The etch step (*O)3SiCl + HF(g) + NH3(g) → (*O)2SiClF + *OH + NH3(g) (HF breaking the Si-O back bond, with NH3 as the proton's relay) on (101) face of low cristobalite (SiO₂) bearing 4.9 Cl atoms per nm² (cell area 1.63 nm²) was studied in HSE06-D3(BJ)//r2SCAN+rVV10 with a ωB97M-V cluster correction (remark: not checked against measurements), where its E(slab with both reactants co-adsorbed) − E(slab) − ΣE(isolated molecules) equals -0.87 eV, its ΔE_rxn with reactants and products at infinite separation equals 0.20 eV and its relative energy of the adsorbed product state (separated reactants = 0) equals -0.39 eV.
Within HSE06-D3//r2SCAN+rVV10, NO on Si₀.₅Ge₀.₅(100)-(2×1):Cl, one Cl on every dimer atom (coverage 0.82 per nm², reacted: its N on 1 Ge and 1 Si, its O on 1 Si, inserted into a surface bond, and in the surface 2 Ge-Si bonds opened) (remark: not checked against measurements; one random arrangement of the alloy; other products may be lower) is found to have an adsorption energy of the reacted state relative to the gas-phase molecule (negative if exothermic) of -0.80 eV.
Pd substituting for Cd (Pd_Cd) in zincblende cadmium sulfide was studied in r2SCAN with HSE06 band edges (remark: such peaks were too low in GaN), where its emission peak energy for radiative electron capture in charge state +1 equals 1.06 eV.
C on O's site next to Y on Al's site in α-Al2O3 (R-3c) (charge +3, spin 1/2, about C1 symmetry, nucleus: C with 2 O at 1.40 to 1.41 Å, 2 Al at 2.19 to 2.27 Å and 1 Y at 2.31 Å, part of the defect and with the most spin) was studied in PBEsol on HSE06 geometries, where its ¹³C Fermi contact term a equals 88.8 MHz, its ¹³C anisotropic hyperfine parameter b (A∥ = a + 2b) equals 63.9 MHz and its Voronoi spin population of the atom equals 0.562 electrons.
Within DFT (r2SCAN), an O atom (bonded to 3 In and 1 Ga; 2.78 Å from the defect) at an O vacancy with two H 2.2 and 4.7 Å away (charge +2; as one H on metal and a hydroxyl; the missing O was bonded to 2 In, 1 Ga and 1 Zn; the metals nearest to the vacant site are Zn at 2.0 Å, Ga at 2.1 Å, In at 2.5 Å, In at 2.9 Å and Ga at 3.2 Å) in amorphous In-Ga-Zn-O (In:Ga:Zn = 1:2:1) (remark: such values missed their lab check; a learned potential made the glass) is found to have a ¹⁷O NMR quadrupolar coupling parameter C_Q of 1.90 MHz and a η (EFG) of 0.86.
Within PBE0-D3(BJ)/SMD//B3LYP-D4 with no outer waters, the aqueous half-reaction [TeOF5(OH)]²⁻ + 2 H⁺ + 2 e⁻ ⇌ [TeF5(OH)]²⁻ + H2O (remark: the same calculation in ωB97M-V/SMD missed its lab check; the method's mean absolute error on like measurements is 0.38 V) is found to have a standard electrode potential relative to the standard hydrogen electrode (SHE) of 1.32 V.
Within DFT (PBEsol), Si-substituted Pca2₁ Hf₀.₂₅Zr₀.₇₅O₂, 6.25% of cation sites (relaxed lattice parameters and positions (zero stress), one Zr₂₃Hf₇Si₂O₆₄ SQS, no configurational averaging) (remark: not checked against measurements; a more distorted form of the stress-free polar phase is lower) is found to have an a of 5.280 Å, a b-axis length of 5.014 Å and a c-axis lattice constant of 5.037 Å.
Within DD-r2SCAN, a complex of a Ga vacancy and S substituting for O (V_Ga–S_O) in beta-gallium oxide (C2/m) (Ga site with 4 O neighbours at a mean 1.84 Å and O site with 3 Ga neighbours at a mean 1.87 Å, magnetic moment 0 μ_B at q = +3 and 1 μ_B at q = +2) (remark: it has rearranged away from the named sites; the same atoms are lower as another defect; one charge is never the lowest (negative U); one vibration describes it poorly; from an extrapolated curve; such barriers missed their lab check, and real ones can be far lower) is found to have a ΔEb for electron capture, q = +3 (classical, from potential energy curves along the configuration coordinate) of 0.01 eV and a non-radiative electron-capture barrier by Marcus theory, starting from charge state +3 of 0.01 eV.
Within r2SCAN on r2SCAN+rVV10 geometries, the adsorbed product of the step Ta(NMe2)5 → Ta(NMe2)4* + NMe2* on bare Ge(100) p(2×2) surface with tilted dimers (coverage 0.78 × 10¹⁴ cm⁻²) (remark: the product may have lower forms) is found to have a change in the vacuum energy level from the adsorbate-free to the adsorbate-covered surface of -1.59 eV.
Within hybrid DFT (HSE06), a vacant O site with 2 fluorine atoms introduced, located close to where amorphous Al₂O₃ meets the (001) face of bixbyite In₂O₃ (within non-crystalline Al₂O₃, 5.2 Å from interface no. 1) (remark: one site in one model; a nearby site is lower; a lower state of another sort isn't counted; a lower structure may be missing; not checked against measurements) is found to have a binding energy (positive if bound) relative to 2 separate atoms of interstitial F 5.2 Å into the amorphous Al2O3 (Fermi level at the VBM of bixbyite In2O3) of 3.41 eV.
Within BEEF-vdW on rev-vdW-DF2 geometries, an ordered monolayer of the thiol C11H24OS (R-SH → RS* + ½ H2, R = 11-hydroxyundecyl) on clean gold (111) surface (5.49 × 10¹⁴ molecules/cm², 2 per cell) (remark: not checked against measurements; without the metal adatoms that real thiolates bind; without the herringbone reconstruction) is found to have an average reaction energy per adsorbate (uncoated surface and gas as reference, negative = favourable) of -0.61 eV.
an additional O atom in a-Ni₅₅W₄₅ (ensemble average over cells) was studied in r2SCAN on a learned potential's geometries (remark: a learned potential made the glass), where its mean jump distance along the easiest infinite diffusion path equals 1.3 Å.